Simulation summary

monoclinic (P21/c) HfO2 with Tb on 12.5% of the cation sites and compensating vacancies on 3.12% of the O sites, stress-free, one quasi-random Hf28Tb4O62 cell; r²SCAN+rVV10; average QTAIM atomic charge of Tb 2.20 e; average QTAIM atomic charge of Hf 2.71 e; average QTAIM atomic charge of O -1.37 e
monoclinic Hf0.5Zr0.5O2, space group P21/c, doped with terbium (12.5% of cation sites) and containing 3.12% compensating oxygen vacancies, zero stress, one Hf14Zr14Tb4O62 special quasirandom structure (SQS); r²SCAN+rVV10; average QTAIM atomic charge of Tb 2.20 e; average QTAIM atomic charge of Hf 2.71 e; average QTAIM atomic charge of Zr 2.68 e; average QTAIM atomic charge of O -1.36 e